bare amorphous Al$_{2}$O$_{3}$, recoil ejection of Al from the surface, Al knocked outward at 0° to the surface normal, starting 1.23 Å below the highest atom, 4 Al-O bonds to the substrate, 1.11 nm² supercell at 0 K | RPBE on r2SCAN geometries (remark: not checked against measurements; a learned potential made the glass) | energy to remove a neutral Al atom to infinity without relaxation 13.72 eV
(100) germanium substrate, originally bare with buckled dimers in a p(2×2) pattern, that has taken up 3.1 × 10¹⁴ F atoms cm⁻², recoil ejection of GeF from the surface, GeF group with 3 Ge–Ge bonds to the solid and its Ge at 1.67 Å below the outermost atom, launched as a whole along the outward normal, 1.28 nm² surface cell, T = 0 K | r2SCAN (remark: this method missed its lab check on differences between elements' cohesive energies) | E$_{removal}$ (neutral GeF to infinite separation, unrelaxed) 4.55 eV
initially bare Cu(111), then modified (added Cl: 9.1 per nm²), recoil ejection of Cl from the surface, kick along the outward normal to the Cl atom, which has 3 Cl-Cu bonds to the surface and is outermost, 0.66 nm² cell at 0 K | r2SCAN (remark: this method missed its lab check on differences between elements' cohesive energies) | energy to remove a neutral Cl atom to infinity without relaxation 2.66 eV
rearranged form of bare monoclinic HfO2(001), then modified (added HCl: 0.9 per nm²), recoil ejection of HfCl from the surface, whole HfCl group kicked away from the surface along its normal, ligands shared with neighbours included, 5 Hf-O and 1 Cl-Hf surface bonds, Hf 1.97 Å below the topmost atom, 1.06 nm² slab cell at 0 K | HSE06 on r2SCAN geometries (remark: not checked against measurements) | E$_{removal}$ (neutral HfCl to infinite separation, unrelaxed) 20.69 eV
Si(110):H (1 H per top Si) + 4.8 HCl/nm², recoil ejection of SiHCl2 from the surface, T = 0 K, supercell area 1.25 nm², outward normal recoil of the whole SiHCl$_{2}$ species, with its Si atom 1.91 Å deeper than the topmost atom and 1 Si–Si bond to the surface | RPBE on r2SCAN geometries (remark: the same calculation in r2SCAN missed its lab check on differences between elements' cohesive energies) | E$_{removal}$ (neutral SiHCl$_{2}$ to infinite separation, unrelaxed) 2.13 eV
initially clean Al(110) with 4.4 Br atoms added per nm², recoil ejection of Br from the surface, Br recoil perpendicular to and away from the surface, outermost site, 1 Br–Al surface bond, cell area 0.90 nm², 0 K | r2SCAN+rVV10 on r2SCAN geometries (remark: the same calculation in r2SCAN missed its lab check on differences between elements' cohesive energies) | energy to remove a neutral Br atom to infinity without relaxation 3.42 eV
monolayer of MoS2, then modified (S replaced by 2 O: 11.5 per nm²), recoil ejection of MoO4 from the surface, kick along the outward normal to the entire MoO$_{4}$ group with the ligands it shares with neighbours, 2 Mo–O and 3 O–Mo surface bonds, Mo 1.85 Å beneath the top atom, cell area 1.40 nm², 0 K | r2SCAN+rVV10 on r2SCAN geometries (remark: not checked against measurements) | E$_{removal}$ (neutral MoO$_{4}$ to infinite separation, unrelaxed) 16.58 eV
amorphous InGaZnO$_{4}$ loaded with 7.7 nm⁻² HF, starting from the bare surface, recoil ejection of H2O from the surface, surface-normal impulse toward the vacuum on all of H$_{2}$O, linked to the slab by 1 O–Zn bond, its O located 0.65 Å below the uppermost atom, 1.16 nm² cell at 0 K | r2SCAN+rVV10 on r2SCAN geometries (remark: not checked against measurements; a learned potential made the glass) | E$_{removal}$ (neutral H$_{2}$O to infinite separation, unrelaxed) 1.83 eV